DFT results

ωB97M-V/SMD//B3LYP-D4 run on water attack facilitated by NH3(aq) on the SiN_x model cluster SiF3-NHSiH3 with rupture of the Si–N bond, 3 additional explicit water molecules, 1 M etchant, associative mechanism (remark: this method missed its lab check) finished: Gibbs energy change ΔG for forming the prereaction complex from the separated reactants at 25 °C = 25.5 kJ/mol, Gibbs free energy of the first intermediate (adduct) relative to the separated reactants at 25 °C = 7.5 kJ/mol, ΔG of the second intermediate vs. separated reactants (adduct, 25 °C) = -38.2 kJ/mol, free energy of the H-transfer transition state TS3 relative to the isolated reactants at 25 °C = -4.6 kJ/mol, Gibbs energy of the third reaction intermediate (adduct) minus the summed Gibbs energies of the individual reactants at 25 °C = -14.3 kJ/mol, free energy of the adduct INT4 relative to the isolated reactants at 25 °C = -7.8 kJ/mol
PBEsol (partly with r²SCAN force constants) + T-matrix and Boltzmann transport run on α-Al2O3 in R-3c, Nb on Al's site, charge +2, no free-carrier scattering, 1e20 defects/cm³ (remark: the same calculation in r2SCAN missed its lab check on dopants that give free carriers) finished: mode-averaged phonon scattering rate at 2 THz due solely to defect-induced mass disorder = 0.61 ns⁻¹, mode-averaged phonon scattering rate at 3 THz due solely to defect-induced mass disorder = 4.7 ns⁻¹, mode-averaged phonon scattering rate at 4 THz due solely to defect-induced mass disorder = 32 ns⁻¹, mode-averaged phonon scattering rate at 6 THz due solely to defect-induced mass disorder = 170 ns⁻¹, mode-averaged phonon scattering rate at 8 THz due solely to defect-induced mass disorder = 76 ns⁻¹, mode-averaged phonon scattering rate at 12 THz due solely to defect-induced mass disorder = 37 ns⁻¹
HSE06 on r²SCAN geometries run on amorphous oxide with a metal composition of In:Ga:Zn = 2:3:1, Ga atom (bonded to 4 O; 2.38 Å from the defect) at interstitial H (charge -1; as a hydroxyl; nearest metals Ga at 2.4 Å, In at 2.6 Å, Ga at 2.6 Å, In at 3.0 Å and Zn at 3.1 Å) (remark: such values missed their lab check; a learned potential made the glass; metals trap two of the electrons, and in HSE06 such forms are almost never as stable as charge +1) finished: C_Q(⁷¹Ga) = 22.0 MHz
B3LYP-D4/C-PCM with 12 explicit outer waters run on aqueous C10H13N2O8³⁻, singlet, protonated at amine N; ligand, in any protonation state: ethylenediaminetetraacetate finished: mean H-bond count with outer waters (solute as donor) = 0.0, average number of hydrogen bonds accepted from outer-sphere water molecules = 12.7
r²SCAN+rVV10 run on Mo_6 on clean β-Si3N4(0001), before reaction with the surface (remark: this method missed its lab check; an atom lies within the surface; the program warned about an electronic state; the surface is metastable, as it has a lower form; the flat form isn't level) finished: energy of the heaped or upright form less the flat-lying form = 0.64 eV
DFT (PBEsol) run on Ru (elemental ruthenium) in #194, Sc substituting for Ru at the basal ⟨a⟩ edge dislocation, 1/3⟨11-20⟩(0001) slip system, line direction ξ = ⟨1-100⟩, 1 defect per 9.3 Å of line length finished: distance between Sc and its closest neighboring atom in the bulk = 2.69 angstrom, Lowdin charge of Sc, bulk = 0.22 e
HSE06 on r²SCAN+rVV10 geometries run on free-standing (010) slab of polar orthorhombic (Pca21) HfO2 with 2 cation layers, c as the polar axis, unpassivated (remark: not checked against measurements; the k-mesh can miss a band edge) finished: ionisation potential averaged over the two faces = 8.27 eV, electron affinity averaged over both surfaces = 3.20 eV, calculated electronic band gap (counting any surface states) = 5.1 eV
ωB97M-V//r²SCAN+rVV10 with a CCSD(T) cluster correction run on otherwise H-passivated Si(001)-2×1 surface, reaction SiH2Cl* → SiH* + HCl(g) (elimination from an adsorbed fragment; the group's Cl leaves with one of its own H atoms) at the two atoms of one dimer (Ge-SiH2Cl and Ge-H), lateral cell area of 2.36 nm² (remark: not checked against measurements) finished: forward barrier from the beginning of the reaction path = 3.20 eV, backward barrier from the adsorbed products = 0.48 eV, effective energy barrier including the desorption step (largest climb from any state to any later state) = 3.20 eV
rev-vdW-DF2 run on solid Ti2(OiPr)4Cl4, molecular crystal, space group P21/c, 2 formula units per primitive cell (remark: this method missed its lab check on differences between like compounds; melting and decomposition are ignored; this method overstates metal-organics' vapor pressures, on average over tenfold; a very soft mode may overstate the entropy and pressure; this functional's sublimation energies depend on the pseudopotentials) finished: log10 VP (Pa, -25 °C) = -2.2, log10 VP (Pa, 25 °C) = 1.5, log10 VP (Pa, 75 °C) = 4.1, T_subl at p_sat = 1 Torr = 309 K
r2SCAN meta-GGA run on the (113) twin boundary in C54 TiSi2, with a the shortest axis and c the longest (remark: not checked against measurements) finished: γGB = 1.369 J m-2, V_exc per unit area = 0.21 angstrom
r²SCAN ΔSCF on r²SCAN+rVV10 geometries run on bare NiAl(110) surface, Cl atom (bonded to Al and Ni of the surface) of reacted SiMe2Cl2 (split into C2H6ClSi (on Al and Ni) and Cl (on Al and Ni)), θ = 1.08 nm⁻² (remark: not checked against measurements; other products may be lower) finished: core-level Cl 2p3/2 binding-energy shift (relative to Cl bonded to Si in gaseous SiMe2Cl2, after adding the adsorbate-free surface's work function) = -2.45 eV, initial-state part of the Cl 2p3/2 shift (relative to Cl bonded to Si in gaseous SiMe2Cl2, after adding the adsorbate-free surface's work function) = 0.70 eV, final-state (screening) part of the Cl 2p3/2 shift (relative to Cl bonded to Si in gaseous SiMe2Cl2, after adding the adsorbate-free surface's work function) = -3.15 eV
r2SCAN meta-GGA run on amorphous GaZnO_x (Ga/Zn = 1/5), Zn atom (neighbours O at 1.90, 1.92 and 1.94 Å; nearest metal Zn at 2.91 Å; 2.26 Å from the defect) at an O vacancy (charge +2; the missing O was bonded to 1 Ga and 3 Zn; nearest metals Zn at 2.3 Å, Zn at 2.4 Å, Ga at 2.7 Å, Zn at 2.7 Å and Zn at 3.2 Å) (remark: such values missed their lab check; a learned potential made the glass) finished: C_Q (e²qQ/h) of ⁶⁷Zn = 50.6 MHz, quadrupolar asymmetry = 0.34
r²SCAN+rVV10 run on HCl on the clean, siloxane-closed (0001) surface of α-quartz SiO2, undissociated, 0.70 molecules/nm² finished: Bader charge on the adsorbate (net, positive for electron loss) = 0.00 e, adsorption-induced vacuum level shift = 0.30 eV
HSE06 hybrid DFT run on 4H-carborundum, P substitutional on Si adjacent to a F substitutional on C, 4H polytype, charge +1, spin 1/2, on the hexagonal site of Si and the quasi-cubic site of C, about C1 symmetry, nucleus: Si with 4 C at 1.88 to 1.90 Å, 2.96 Å from the atom with the most spin (remark: the isotropic part lacks core polarization) finished: ²⁹Si HFC Axx (principal value of smallest magnitude) = -22.2 MHz, ²⁹Si A-tensor principal component of second-largest magnitude = -23.4 MHz, largest-magnitude principal value of the ²⁹Si hyperfine tensor = -28.8 MHz
RPBE//rev-vdW-DF2 run on CH3CHCH2_ad on N-term. ε-TaN(10-11) (remark: the same calculation in rev-vdW-DF2 missed its lab check on binding energies) finished: free energy of adsorption with harmonic vibrational contributions at 200 °C and 10 Pa = 0.40 eV, free energy of adsorption with harmonic vibrational contributions at 300 °C and 10 Pa = 0.68 eV, free energy of adsorption with harmonic vibrational contributions at 400 °C and 10 Pa = 0.96 eV
DD-PBE0 + transition-state theory with r²SCAN prefactors run on H interstitial in amorphous InGaZnO4 (cooling rate 270 K/ps), averaged over sites (remark: a learned potential made the glass; not checked against measurements; in r2SCAN it would probably ionise first at some sites) finished: common logarithm of the jump frequency in s⁻¹ for the lowest-barrier H migration step among metal cations, charge state -1, at 100 °C = 1.9, common logarithm of the jump frequency in s⁻¹ for the lowest-barrier H migration step among metal cations, charge state -1, at 250 °C = 5.1, common logarithm of the jump frequency in s⁻¹ for the lowest-barrier H migration step among metal cations, charge state -1, at 400 °C = 6.9